Zn3TeSe2 (Cc), Te vacancy
functional: r²SCAN+rVV10 with HSE06 band edges
(2+/0) charge transition level above the VBM: 1.03 eV
(2+/0) charge transition level below the CBM: 1.24 eV

Sr2GaNbO6 (I4/m), O vacancy, crystallographic site 4e, x/a = 0, y/b = 0, z/c = 0.25
functional: HSE
remark: further charges may be stable
(2+/0) charge transition level above the VBM: 3.54 eV
(2+/0) charge transition level below the CBM: 1.42 eV
(0/-) charge transition level above the VBM: 4.03 eV
(0/-) charge transition level below the CBM: 0.93 eV
(-/2-) charge transition level above the VBM: 4.48 eV
(-/2-) charge transition level below the CBM: 0.47 eV